According to hybrid DFT (HSE06), PN₂H (phospham) (space group P2₁2₁2₁) has a calculated band gap of 6.20 eV.

According to DFT (r2SCAN), CaMnO₂ (space group R3̄m) has a calculated band gap of 2.55 eV.

According to HSE06+D3, Cs2AgGaF6 (space group R-3m) has a calculated band gap of 4.97 eV.

At the r²SCAN+rVV10 level, AgZnInS₃ (space group Cm) shows a calculated band gap of 0.86 eV.

According to DFT (r2SCAN), ScMg₃Rh₄ (space group R3̄m) has a calculated band gap of 0.00 eV.

According to hybrid DFT (HSE06), Mg₂SbN₃ (space group C2/m) has a calculated band gap of 3.61 eV.

At the GW (G0W0@r²SCAN) level, Ba₃MgNb₂O₉ (barium magnesium niobate) (space group P3̄m1) (start: r²SCAN) shows a calculated band gap of 4.69 eV.

At the hybrid DFT (HSE06) level, Ag₂GaBS₄ (space group I4̄) shows a calculated band gap of 2.88 eV.

At the hybrid DFT (HSE06) level, Ba8V7O22 (space group R-3m) shows a calculated band gap of 0.35 eV.

At the r²SCANh level, Mg₄HgS₅ (space group R3m) shows a calculated band gap of 2.30 eV.

According to hybrid DFT (HSE06), Cs2Pd3S4 (space group Fmmm) has a calculated band gap of 2.44 eV.

According to hybrid DFT (HSE06), Te₂Se (space group P6₃mc) has a calculated band gap of 0.80 eV.

At the hybrid DFT (HSE06) level, FeAs4 (space group C2/m) shows a calculated band gap of 0.68 eV.

According to hybrid DFT (HSE06), ilmenite-type lithium niobate has a calculated band gap of 5.42 eV. In experiments on LiNbO3 (trigonal, R3c), the band gap is 4.0 eV.

According to DFT (r2SCAN), Li2MgO2 (space group P-3m1) has a calculated band gap of 5.90 eV.

According to hybrid DFT (HSE06), V4O9 (space group Pnma) has a calculated band gap of 0.00 eV.